Calculated properties

According to DFT (r2SCAN), the (101) surface of orthorhombic InTb6Si2 (#71) has a γ_surf of 1.14 J m⁻². According to r²SCAN+U, the (001) surface of monoclinic copper pyroarsenate (Cu2As2O7) (#15) has a γ_surf of 0.67 J m⁻². At the DFT (r2SCAN) level, the (0001) surface of trigonal La4LiKGe2Te3 (#156) shows a γ_surf of 0.21 J m⁻². At the DFT (r2SCAN) level, the (20-1) surface of monoclinic RhAlGa2O6 (#11) shows a γ_surf of 1.01 J m⁻².